Calculated properties

Task: estimate the PET-OMat-S (machine-learned potential) result for In2AgCu (P-6m2).
Answer: formation energy per atom 0.07 eV per atom

Q: What does PBE+D3(BJ) give for MoSeTe (R3m, no. 160) (shear strain of +1.5% between the [1-100] and [0001] directions)?
A: The direction-averaged hole mass m_h (harmonic mean) is 1.053 m_e, the strain energy E_s is 0.434 meV/atom and the tangential stress is 0.436 GPa.

Task: estimate the PBE+D3(BJ) result for Hf4S5Te3 (Pm, no. 6) (under uniaxial strain of +3% in the [010] direction).
Answer: density of states N(E) averaged over approximately E_F ± 0.4 eV 0.111 states/eV per atom, strain energy E_s 5.715 meV/atom and σ (uniaxial, tension positive) 2.746 GPa

Q: What does PET-OMAD-S (machine-learned potential) give for MgCd2 (Fd-3m) (on the lattice of MgZn2)?
A: The polycrystalline longitudinal sound velocity is 6.002 km/s, the shear sound speed (polycrystalline) is 2.833 km/s and the Debye temperature from elastic constants is 377.6 K.

Q: What does PET-OMat-S (machine-learned potential) give for MgInGaSnN4 (Pm)?
A: The formation energy per atom is -0.28 eV per atom.

Q: What does r2SCAN give for Zr3TiO6Te2 (Pm) (+0.8% biaxial strain in the (010) plane)?
A: The cell length a is 6.195 Å, the unit-cell edge length b is 3.616 Å, the lattice parameter c is 9.198 Å, the density is 5.445 g/cm³, the average distance from each atom to its closest neighbor is 2.136 Å and the smallest first-neighbour distance of tellurium is 2.719 Å.

Task: estimate the PET-OMat-S (machine-learned potential) result for Nb2CIn MAX phase (P63/mmc).
Answer: volume 16.1 Å³ per atom

Task: estimate the PBEsol result for CsInMo2O8 (P-3m1, no. 164).
Answer: static k value 6.5